DFT results

Y2Ta3S6 (R32, no. 155) was studied in HSE06 hybrid DFT, where its volume per atom equals 18.6 Å^3/atom.
Within r2SCAN meta-GGA, Pb2SSe (P3m1, no. 156) is found to have a volumetric mass density of 6.331 g/cm^3, an avg. NN distance rNN of 2.902 Å, a cell parameter a of 5.097 Å, a unit-cell parameter c of 6.126 Å and a mean bond length between the Pb site and its 4 nearest neighbours of 2.942 Å.
Within OFR2, Mg3La3Pt2Zn (P-62m) (remark: doubtful: it includes the strain energy of another functional's geometry) is found to have an enthalpy of formation of -0.71 eV per atom.
Within r2SCAN meta-GGA, W3Si2 (P4/mbm, no. 127) is found to have a calculated band gap of 0.00 eV.
Within LAK, MgPd4Ag4 (I4/mmm) is found to have an average DOS within approximately ±0.2 eV of the Fermi level of 0.293 states/eV per atom.
Within rVV10, Pt5Se6Te4 (P-3m1) (-0.75% uniaxial strain along [1-100]) is found to have an average DOS within approximately ±0.4 eV of the Fermi level of 0.396 states/eV per atom, a strain energy of 0.427 meV atom⁻¹ and a uniaxial stress (tension positive) of -0.764 GPa.
KF2H (R-3m) was studied in r2SCAN meta-GGA, where its effective mass of electrons equals 0.65 mₑ.
Al2CoFe4 (R-3m, no. 166) (under 2 GPa pressure) was studied in r2SCAN meta-GGA, where its net magnetization equals 1.40 μB per atom.
Within HISS, Cr3Ta5 (P4/mmm, no. 123) (at the lattice parameters of Ta5Mo3) is found to have an average DOS within approximately ±0.2 eV of the Fermi level of 0.844 states/eV per atom.
AuLi4Mn (Cmmm, no. 65) was studied in DFT (PBEsol) (remark: not the ground state), where its enthalpy of formation equals -0.03 eV per atom.
Within PET-OMat-S (machine-learned potential), NaYCo4O8 (F-43m) (-2% biaxial strain in the (001) plane) is found to have a volume per atom of 10.6 Å^3/atom.
Within TPSS, AlB4N5 (I-4) (-3% uniaxial strain along [001]) is found to have a mh* (harmonic average over directions) of 0.607 mₑ, a strain energy of 9.771 meV atom⁻¹ and a uniaxial stress (tension positive) of -14.84 GPa.
AlAgPdHf (P42/mmc, no. 131) was studied in DFT (PBEsol), where its volume per atom equals 16.7 Å^3/atom.
Within TASK, SrKP (P4/nmm, no. 129) is found to have a calculated smallest valence-to-conduction band gap at the same k-point of 3.314 eV.
Within DFT (PBEsol), TaLaPb2O6 (R-3, no. 148) is found to have an enthalpy of formation of -2.39 eV per atom.
Hf2S3 (C2/m, no. 12) was studied in HSE12, where its volume per atom equals 19.6 Å^3/atom.
Within r²SCAN+rVV10, C12H4I4Se2S4 (P-1) (at 6 GPa) is found to have a volume per atom of 14.5 Å^3/atom.
Within HSE06 hybrid DFT, Sn4Ti6Zr (R-3m, no. 166) (biaxially strained by +2% in the (0001) plane) is found to have a calculated band gap of 0.00 eV.
Within HSE06 hybrid DFT, Ti5Mo3 (P4/mmm) (-2.25% uniaxial strain along [001], other dimensions held) is found to have an average DOS within approximately ±0.2 eV of the Fermi level of 0.943 states/eV per atom.
SnMg2GeO4 (Cm, no. 8) was studied in r2SCAN meta-GGA, where its volume per atom equals 12.9 Å^3/atom.
Within r²SCANh, Al4SiO4 (Cmc21) is found to have a calculated band gap of 3.90 eV.
Within DFT (PBEsol), BiPbAsS5 (P-1, no. 2) (remark: doubtful) is found to have an effective mass of electrons of 0.52 mₑ.
Within DFT-LDA, SnSi5C6 (R3) is found to have an effective mass of electrons of 0.38 mₑ.
Within HSE12, Mn2S3 (R-3c, no. 167) is found to have a calculated band gap of 0.00 eV.